- CuScHf3Ge4Se12 in P21, scheme: MBD-FI, parts: layers: HSE06+MBD-FI (on r²SCAN+D4's structures) HSE06+MBD-FI exfoliation energy 29.3 meV/Å^2
- orthorhombic tin telluride (SnTe) in Pnma, #62, scheme: MBD-FI, parts: layers: HSE06+MBD-FI (on r²SCAN+rVV10's structures) HSE06+MBD-FI exfoliation energy 30.5 meV/Å^2
- tetragonal hafnium silicon telluride (HfSiTe) in P4/nmm, #129, scheme: MBD-FI, parts: layers: HSE06+MBD-FI (on r²SCAN+D4's structures) HSE06+MBD-FI exfoliation energy 27.2 meV/Å^2
- hexagonal Zr₂TeI₂ in P6̄2c, #190, scheme: MBD-FI, parts: layers: HSE06+MBD-FI HSE06+MBD-FI exfoliation energy 16.1 meV/Å^2